DFT results

Compound, Space group, System, Functional, Remark, Result, measured
Ru4PdNi3Si4, Pm, -, rev-vdW-DF2, -, density of states N(E) averaged over approximately E_F ± 0.4 eV 0.722 states/eV per atom, -
rutile iridium dioxide, -, "Ta_Ir center, 1/8 substitution", SCAN, -, density of states N(E) averaged over approximately E_F ± 0.4 eV 0.394 states/eV per atom, -
BiSb3Te6, Cm, -, PET-OMat-S+D3(BJ) (machine-learned potential), -, cell volume per atom 32.4 Å³/atom, -
EuCo2Si2, I4/mmm, "(101) surface plane, 3.6-Å-thick slab", GGA-PBE, doubtful, density of states N(E) averaged over approximately E_F ± 0.2 eV 1.439 states/eV per atom; degree of spin polarisation around E_F 49.49 %, -
HfZrC2, R-3m, "neutral Va_C center (next to 6 Zr), 32-atom supercell, referenced to the pure elements", PET-OMat-S (machine-learned potential), -, formation energy 1.31 eV, -
In3AlP2As2, Cm, "(010) surface plane, 4.1-Å-thick slab", GGA-PBEsol, -, ⟨d_NN⟩ 2.436 angstrom; film thickness (nucleus to nucleus) 3.102 angstrom; shortest interatomic contact 2.302 angstrom, -
rutile SnO2, P42/mnm, "(100) surface, 4.8 Å film", GGA-PBEsol, -, electron affinity χ 6.26 eV, SnO2 (P42/mnm): electron affinity = 4.8 eV
ThCu2Si2, I4/mmm, -, WC, -, calculated E_gap 0.00 eV, -
In2SeS, P3m1, "sheet, 2 layers", PBE+D3(BJ), -, electron affinity χ 4.53 eV, -
CuCrS2 (copper chromium disulfide), R3m, "(11-20) surface plane, 6.9-Å-thick slab", GGA-PBE, -, magnetic moment 0.75 μB/atom, -
MnFeCo, P3m1, "(11-20) surface, 4.8 Å film", MEAM (force field), -, surface energy σ 1.95 J/m^2, -
CuInSe2, Pmn21, "(100) surface, 8.3 Å film", HSE, -, calculated E_gap 1.23 eV, bulk CuInSe2 (phase not stated): band gap = 1.04 eV (bulk material)
TiPtSi, Pnma, "(010) surface plane, 3.8-Å-thick slab", GGA-PBEsol, -, ⟨d_NN⟩ 2.501 angstrom; film thickness (nucleus to nucleus) 2.443 angstrom; shortest interatomic contact 2.471 angstrom, -
In3Se2S, Cm, "isolated sheet, layer count 2", PBE+D3, -, electron affinity χ 4.57 eV, -
TaCu, R-3m, -, SevenNet-0 (machine-learned potential), -, cell volume per atom 15.8 Å³/atom, -
Ga3AlN4, Pm, "Mn_Al center, 1/4 substitution", GGA-PBEsol, -, ΔE_sub 3.73 eV, -
Ga3AlB2P6, Cm, -, DFT-LDA, doubtful: it includes the strain energy of another functional's geometry, ΔH_mix relative to GaBP2 (R3m) and GaAlP2 (R3m) -4.736 meV atom⁻¹, -
MoRu, Pm-3m, -, GGA-PBE, -, magnetic moment 0.30 μB/atom, -
In2GaAs2Sc3N8, Pm, -, GGA-PBEsol, -, density of states N(E) averaged over approximately E_F ± 0.4 eV 0.078 states/eV per atom, -
Hf2Sn2Se3S5, Cm, "sheet, 2 layers", MACE-MPA-0+D3(BJ) (machine-learned potential), -, cleaving energy 0.42 J/m^2, -
ThRu2Ge2, I4/mmm, -, r²SCAN, -, density of states N(E) averaged over approximately E_F ± 0.2 eV 0.441 states/eV per atom, -
SnC2Si5, Cm, -, MACE-MPA-0 (machine-learned potential), -, K_0 98 GPa, -
BaZnAsF, P4/nmm, "neutral Va_As center, 32-atom supercell", r²SCAN, -, mean outward NN displacement Δr around the defect -0.157 angstrom; maximum atomic displacement in the host lattice 0.158 angstrom, -
ZrNb3, Cmmm, "(100) surface plane, 11.5-Å-thick slab", rev-vdW-DF2, doubtful, density of states N(E) averaged over approximately E_F ± 0.2 eV 1.174 states/eV per atom, -